## V4Rh2Pt3 (C2/m)
DFT-r2SCAN results
magnitude of the V spin magnetic moment with spin-orbit coupling: 1.20 μB

## Ca4Pt3Ag (Pmm2)
DFT-r2SCAN results
average partial charge on calcium by Bader partitioning: 1.38 e
average partial charge on platinum by Bader partitioning: -1.52 e
average partial charge on silver by Bader partitioning: -0.94 e

## NiPd6Zn2 (P42/mnm)
DFT-r2SCAN results
worst-axis ρ0λ: 19.6 ×10⁻¹⁶ Ω m²
spin polarisation of the current: 42 %

## CaZnAs2 (P4/nmm)
DFT-r2SCAN results
worst-axis ρ0λ: 247 ×10⁻¹⁶ Ω m²

## YScMg2Ag4 (R-3m)
DFT-r2SCAN results
number of electrons in occupied 4d states per Y atom: 2.5
band center ε_4d − EF of occupied Y states: -1.93 eV
number of electrons in occupied 3d states per Sc atom: 2.0
band center ε_3d − EF of occupied Sc states: -1.66 eV
number of electrons in occupied 4d states per Ag atom: 9.8
band center ε_4d − EF of occupied Ag states: -5.23 eV

## Cs2RuBr6 (I4/mmm)
r2SCAN+rVV10 results
atomic volume: 32.9 Å³ per atom

## TiCl3 (P31)
r2SCAN+U+rVV10 results
calculated band gap Eg: 1.84 eV

## Rb2Ag2BaCl6 (C2/m)
DFT-HSE06 results
calculated band gap Eg: 4.40 eV

## Ce2CoRu (Pmmn)
DFT-r2SCAN results
plasma frequency: 3.26 eV
Fermi velocity vF (rms): 3.07 ×10⁵ m/s
figure of merit ρ0λ: 14.7 ×10⁻¹⁶ Ω m²
smallest principal plasma frequency: 2.59 eV
Drude plasma energy (maximum over directions): 3.88 eV
best-axis ρλ: 10.7 ×10⁻¹⁶ Ω m²

## ScIrPtIn (I-4m2)
DFT-r2SCAN results
electronic density of states N(EF) with SO coupling: 0.25 per eV per atom

## Na2NbPN4 (I-4)
DFT-r2SCAN results
enthalpy of formation: -0.86 eV/atom

## SrPd2Al5 (Immm)
DFT-r2SCAN results
bulk modulus K: 84 GPa

## CsPtNpS3 (Cmcm)
r2SCAN+rVV10 results
band center ε_5f − EF of occupied Np states: -0.93 eV
number of electrons in occupied 3p states per S atom: 4.5
band center ε_3p − EF of occupied S states: -3.31 eV

## V4Mo3Pt (P4/mmm)
DFT-r2SCAN results
electronic DOS at the Fermi energy: 0.65 per eV per atom

## AgPd2Rh3Se8 (R3m)
DFT-r2SCAN results
atomic volume: 20.8 Å³ per atom

## C20H20MnN6O10 (P-1)
r2SCAN+rVV10 results
average electron effective mass: 6.60 mₑ